Computed values

With optB88-vdW//rev-vdW-DF2, we obtain for c-[C(CC)CHCHC(CH)CHCH]* + O* → c-[C(C)CHCHC(CC)CHCH]* + OH* on Ru(0001) (remark: the same calculation in rev-vdW-DF2 missed its lab check) an activation barrier from the separately adsorbed reactants of 1.57 eV. With optB88-vdW//rev-vdW-DF2, we obtain for the elementary step MoO₂(C₂H₅)Br* + H* → MoO₂Br* + C₂H₆* on Mo(110) (remark: the same calculation in rev-vdW-DF2 missed its lab check; the saddle is only one stage's, and another may be higher; DFT didn't follow the whole path) an activation barrier from the separately adsorbed reactants of 1.39 eV. With rev-vdW-DF2, we obtain for the reaction cyclo[CCHCHCHCHCH]* + O* → cyclo[CCCHCHCHCH]* + OH* on Ir(111) (remark: this method missed its lab check) an activation barrier from the separately adsorbed reactants of 1.55 eV. With r²SCAN+rVV10//rev-vdW-DF2, we obtain for the reaction cyclo[CCH2CH2CH(O)CHCH2CH2CH]* + O* → cyclo[CCH(O)CH2CH2CCHCH2CH2]* + OH* on Rh(211) (remark: the same calculation in rev-vdW-DF2 missed its lab check; the slab's lower magnetic state isn't used) an activation barrier from the separately adsorbed reactants of 1.42 eV. With r²SCAN+rVV10//rev-vdW-DF2, we obtain for the Si₂H₆* + I* -> SiH₃SiH₂* + HI* step on the Si-terminated tetragonal MoSi₂(112) slab (remark: the same calculation in rev-vdW-DF2 missed its lab check) an activation barrier from the separately adsorbed reactants of 1.12 eV. Calculations on the elementary step WO₂Cl₂* + B* → WO₂Cl* + BCl* on W(110) with optB88-vdW//rev-vdW-DF2 (remark: the same calculation in rev-vdW-DF2 missed its lab check; a pose with a barely broken bond is lower) yield an activation barrier from the separately adsorbed reactants of 0.49 eV.